Calculated properties

hydroxylated monoclinic ZrO2(001) with 7.5×10¹⁴ bridging OH/cm², after adsorbing 0.9×10¹⁴ HF/cm², removal of one surface atom as H2O(g), 1.07 nm² surface cell by HSE06//r2SCAN+rVV10 (remark: not checked against measurements; an upper bound) => removal energy (at the easiest site found, with any ligands taken from the surface) 1.35 eV
beta-silicon carbide, Au_Si center, 3C polytype, charge +2, spin 1/2, about C3v symmetry, nucleus: Si with 4 C at 1.88 to 1.89 Å, 3.43 Å from the atom with the most spin, mean of 3 alike by PBEsol on HSE06 geometries (remark: the isotropic part lacks core polarization) => isotropic ²⁹Si hyperfine coupling a 2.36 MHz, axial ²⁹Si hyperfine coupling b (A∥ = a + 2b) -0.19 MHz
Hf at the Σ5 (001) twist GB in fcc Cu, A = 0.64 nm² per solute by r2SCAN meta-GGA (remark: only its sign was checked against measurements; may depend strongly on the coverage) => Rice-Wang change in the work of separation per solute atom (negative if embrittling) (solute at its most stable site on either fracture surface) 0.59 eV, change in the work of separation per area (solute at its most stable site on either fracture surface) 0.15 J/m²
fluorinated monoclinic HfO2(001), with 7.6 bridging F per nm², surface Hf atom (bonded to 4 O and 2 F, and to O of the adsorbate; 1.0 Å below the adsorbate-free surface's top heavy atom) beside intact adsorbed acetylacetone (enol), coverage 0.95 per nm² by r2SCAN ΔSCF on r2SCAN+rVV10 geometries (remark: its lab check passed, but had no case like this; one of several forms of this termination; the surface is metastable, as it has a lower form; less sure for a transition metal in a compound) => core-level Hf 4f7/2 binding-energy shift (relative to the substrate's own line) 0.12 eV, initial-state part of the Hf 4f7/2 shift (relative to the substrate's own line) -0.14 eV, final-state (screening) part of the Hf 4f7/2 shift (relative to the substrate's own line) 0.26 eV
interstitial H near the interface of orthorhombic HfO2(100) on amorphous SiO2, 4.0 Å into the orthorhombic HfO2 from interface 2, bonded to 1 O at charge +1, bonded to 3 Hf at charge -2 by HSE06 hybrid DFT (remark: one site in one model; a metastable level; the H stays a proton, with its electrons on the stack's own atoms; this method missed its lab check; includes rebonding) => vertical level above valence band of orthorhombic HfO2 (charge 0 to +1) 3.89 eV, relaxation energy after the vertical transition (charge 0 to +1) 1.33 eV, mass-weighted displacement ΔQ between the charge states (+1/0) 3.8 amu^½ Å
a-InGaZnO4 (6.9 OH/nm²), band of the O-H stretch of hydrogen-bonded OH bonded to Ga and In (one mode per cell) at the reacting site before the step O-H* + O-MoO2Cl* → (O)2MoO2* + HCl (earlier: MoO2Cl2 binds at O-H and loses Cl as HCl), cell area 1.2 nm² by DFT (PBEsol) (remark: not checked against measurements; one small patch, and a learned potential made the glass) => infrared intensity (per cell, field normal to the surface) 110 km/mol
amorphous Ga-Zn oxide (Ga:Zn = 2:1), Ga atom (with a share of the trapped electrons; neighbours O at 1.83, 1.86 and 1.91 Å; nearest metal Ga at 2.63 Å; 1.59 Å from the defect) at an O vacancy (charge 0; the missing O was bonded to 3 Ga; nearest metals Ga at 1.4 Å, Ga at 1.6 Å, Ga at 2.0 Å, Zn at 3.4 Å and Ga at 3.5 Å) by LAK on r2SCAN geometries (remark: such values missed their lab check; a learned potential made the glass) => quadrupole coupling C_Q of ⁷¹Ga 14.7 MHz, field-gradient asymmetry η 0.33
adsorbed Al(CH3)2Cl on Al3Sc(111) (mixed Al/Sc termination, Br precoverage 7.7 nm⁻²), surface cell area 1.16 nm² by r2SCAN+rVV10//rev-vdW-DF2 (remark: the same calculation in rev-vdW-DF2 missed its lab check on clean surfaces; an adsorbed state may be short-lived; it binds differently on the clean surface) => change in adsorption energy from the clean surface (positive if weaker) 0.96 eV
gallium arsenide, Ir_Ga center, total spin moment of 2 μB in the 0 charge state and 3 μB in the -1 charge state by HISS (remark: the spin is unsure; such barriers missed their lab check, and real ones can be far lower) => classical capture barrier from the configuration-coordinate curves (electron capture at charge 0) 0.73 eV, Marcus capture barrier (electron capture at charge 0) 0.70 eV, Marcus capture barrier (hole capture at charge -1) 0.76 eV
interstitial O near the SiO2/Si(111) interface, 0.6 Å into the Si from interface 1, bonded to 2 Si at charge 0, bonded to 2 Si at charge -2 by TASK (remark: one site in one model; one charge is only metastable; its depth differs with its charge; the same calculation in HSE06 missed its lab check) => transition level above valence band of Si (0/-2) 2.31 eV
reaction of IrH(CO)4 with HI to form IrI(CO)4 and H2 in the gas phase by PBE0-D3(BJ) on a saddle from the learned potential OrbMol-v2 (remark: not checked against measurements; DFT didn't confirm this saddle) => transition-state electronic energy relative to the separated reactants (singlet path) 126.6 kJ/mol
unsupported 6-cation-layer HfO2 (001) slab cleaved from the antipolar Pbca phase, bare slab with 2 La replacing surface-layer Hf and 1 oxygen vacancy per 52 Å² in-plane cell, indices in the 10.0 × 5.2 × 5.0 Å basis by r2SCAN+rVV10 (remark: this method missed its lab check) => segregation energy from the film's middle (negative if favorable) -1.258 eV per La